Simulation summary

At the HISS level, the GaI5Na4(100) surface [C2/m] (d_slab = 13.1 Å) shows a calculated E_g of 3.8 eV. At the HSEsol level, a film with its surfaces parallel to the (001) planes of AuCu2Pd2 (thickness ≈ 9 Å, indexed as {110} in the underlying tetragonal cell, Ni substituted for the outermost Pd) shows a calculated E_g of 0.0 eV. At the HISS level, the AgAu2Zn(10-10) surface [R-3m] (d_slab = 8.4 Å) shows a calculated E_g of 0.0 eV. At the HSEsol level, a nanosheet of Bi2Sb4SeTe8 [Cm] (layer count 2) shows a calculated E_g of 0.8 eV. According to hybrid DFT (HSE06), the CaO3(010) surface [Aea2] (d_slab = 9.1 Å) has a calculated E_g of 4.8 eV. According to HISS+SOC, a nanosheet of Br2NbSe2 [C2/m] (1-layer) has a calculated E_g of 2.5 eV. At the DFT (PBEsol) level, the (101) surface of Fe2AgAl3 [P4/mmm] (10.9 Å film) shows a calculated E_g of 0.0 eV. At the HISS level, the Fe3NiPt2(110) surface [P4/mmm] (d_slab = 11.2 Å) shows a calculated E_g of 0.0 eV.